{"compound": "beta-Ga2Se3", "space_group": "Cc", "system": "Cd_Ga defect (site 2 of 2), on 1 of 20 sublattice sites", "method": "SevenNet-l3i5 (machine-learned potential)", "substitution energy [eV]": 0.62}
{"compound": "Ca2Nb2O7", "space_group": "Fd-3m", "system": "Cr substituting for Nb, 1 in 8", "method": "hybrid DFT (HSE06)", "remark": "doubtful: the run may have ended in a false, metastable or unconverged electronic or spin state", "substitution energy [eV]": 5.39}
{"compound": "tetragonal Zr3TiN4", "space_group": "I4/mmm", "system": "C_N defect (next to 1 Ti and 5 Zr), on 1 of 16 sublattice sites", "method": "DFT (LDA)", "remark": "doubtful: it includes the strain energy of another functional's geometry", "substitution energy [eV]": 2.46}
{"compound": "CoNi7Si2Ge2", "space_group": "Pm", "system": "Al substituting for Si (next to 10 Ni), 1 in 4", "method": "hybrid DFT (HSE06)", "substitution energy [eV]": 0.16}
{"compound": "HfSe3", "system": "I_Se defect (3-fold site) in a sheet, on 1 of 48 sublattice sites", "method": "DFT-PBEsol", "remark": "doubtful", "substitution energy [eV]": -0.04}
{"compound": "Ca2MgZnBi4", "space_group": "C2", "system": "Au substituting for Zn, 1 in 4", "method": "r2SCAN+SOC", "remark": "doubtful: it includes the strain energy of another functional's geometry", "substitution energy [eV]": -0.59}
{"compound": "InAl7As8", "space_group": "Pmm2", "system": "Pb substituting for In, 1 in 4", "method": "SOGGA", "remark": "doubtful: it includes the strain energy of another functional's geometry", "substitution energy [eV]": 1.46}
{"compound": "tetragonal W2MoAl", "space_group": "P4_2/mmc", "system": "Zn_Al defect, on 1 of 8 sublattice sites", "method": "PET-OMAD-S (machine-learned potential)", "substitution energy [eV]": 1.01}
{"compound": "tetragonal Ba2CaMg3", "space_group": "P4/mmm", "system": "Hf_Ca defect, on 1 of 4 sublattice sites", "method": "rMS-RPBEl", "substitution energy [eV]": 1.48}
{"compound": "monoclinic Pd3NiSi4", "space_group": "Pm", "system": "Ge_Si defect (site 2 of 4), on 1 of 16 sublattice sites", "method": "optB86b-vdW", "remark": "doubtful: it includes the strain energy of another functional's geometry", "substitution energy [eV]": 0.21}
{"compound": "Hf2Ge", "space_group": "I4/mcm", "system": "Cr substituting for Hf, 1 in 16", "method": "PET-OMat-S (machine-learned potential)", "substitution energy [eV]": 2.01}
{"compound": "D022 TaPd3", "space_group": "I4/mmm", "system": "Al_Ta defect, on 1 of 9 sublattice sites", "method": "hybrid DFT (HSE06)", "substitution energy [eV]": -0.53}
{"compound": "trigonal Pb3Hf2SnO9", "space_group": "P3m1", "system": "Sb_Pb defect (site 3 of 3), on 1 of 9 sublattice sites", "method": "PET-OMat-S (machine-learned potential)", "substitution energy [eV]": 0.75}
{"compound": "La2PtAuZn4", "space_group": "Amm2", "system": "Ni substituting for Pt, 1 in 4", "method": "SevenNet-0 (machine-learned potential)", "substitution energy [eV]": 1.40}
{"compound": "A15 Nb3In", "system": "vanadium atom occupying a Nb lattice site, on 1 of 24 sublattice sites", "method": "DFT-PBEsol", "substitution energy [eV]": 0.36}
{"compound": "C15 UIr2", "system": "La_U defect, on 1 of 8 sublattice sites", "method": "DFT (r2SCAN)", "remark": "doubtful: it includes the strain energy of another functional's geometry", "substitution energy [eV]": -0.06}